r²SCAN run on Ir in Fm-3m, interstitial H, 108-site supercell (remark: not checked against measurements) finished: site preference ΔE = E(off-center H in V_Ir) − E(this configuration), with any replaced atom referenced to the bulk = 0.67 eV